DFT results

Crystal & Case & Theory & Remark & Result \\
\hline
the reaction NH2* → NH* + H* on Ir(211) & - & RPBE//rev-vdW-DF2 & not checked against measurements & surface reaction energy ΔE, each adsorbate in its own cell 0.14 eV \\
α-cristobalite SiO2(101) with 4.9 single silanols per nm² & N atom (in C6H20HfLaN3O2; bonded to 2 C and Hf; one of 2 alike) of the adsorbed product of the step La-O-H* + Hf(NMe2)4 → La-O-Hf(NMe2)3* + HNMe2 (earlier: LaCp3 binds at O-H and loses Cp as CpH, then H2O replaces the grafted group's Cp with OH, releasing CpH (twice)), coverage 0.61 per nm² & r2SCAN ΔSCF on r2SCAN+rVV10 geometries & its lab check passed, but had no case like this; the product may have lower forms; less sure, as electrons probably drifted into a level that the hole pulls down & BE(N 1s) relative to E_vac of the surface prior to adsorption (single-line experimental calibration) 403.21 eV \\
reaction [TaO(OH)3(H2O)2] + C2F3O2⁻ + H⁺ ⇌ [Ta(C2F3O2)(OH)4(H2O)] + H2O in aqueous solution & ligand, in any protonation state: trifluoroacetate & ωB97M-V/SMD//B3LYP-D4 with 12 explicit outer waters plus a DLPNO-CCSD(T) correction found without them & not checked against measurements, and ωB97M-V/SMD's mean absolute error on binding constants is 1.8 log units & logarithmic equilibrium constant log K at 25 °C 0.1 \\
molybdenum (110) surface with an ordered (2×1) oxygen adlayer in three-fold hollows at half-monolayer coverage & Mo(CO)6 adsorbed, supercell area 1.12 nm², p_gas = 10 Pa & transition-state theory on r2SCAN+rVV10 & not checked against measurements & lg θeq for molecular adsorption at 250 °C, with no reactions considered -6.5 \\